Calculated properties

formula & symmetry & case & method & work function [eV] \\
\hline
Fe4Pd4Ni5 & I4/m & (100) surface, 14.0 Å film & PBEsol & 4.63 \\
cubic Sc-Pd-Cu-Sn compound ScPdCuSn(110) & F-43m, No. 216 & slab thickness = 4.5 Å & PBEsol & 3.95 \\
rhombohedral As1 N1 Ti2(11-20) & R3m, No. 160 & slab thickness = 9.4 Å & PBEsol & 4.04 \\
Rh-Ni-Cu-Ga compound RhNiCuGa & - & (110) slab, with a thickness of about 8 Å & r2SCAN & 4.89 \\